{"formula": "a-In-Ga-O (cation ratio In:Ga = 2:1)", "case": "In atom (bonded to 5 O; to 6 O without the defect; 3.35 Å from the defect) at an O vacancy holding one H (charge -1; as H on metal; the missing O was bonded to 2 In and 1 Ga; nearest metals Ga at 1.5 Å, In at 2.0 Å, In at 2.6 Å, In at 3.2 Å and Ga at 3.2 Å)", "xc": "DFT (r2SCAN)", "remark": "such values missed their lab check, which had only other elements; a learned potential made the glass; it may ionize in a larger cell; metals trap two of the electrons, and in HSE06 such forms are almost never as stable as charge +1", "quadrupole coupling constant C_Q of ¹¹⁵In [MHz]": 355, "EFG asymmetry parameter η": 0.46}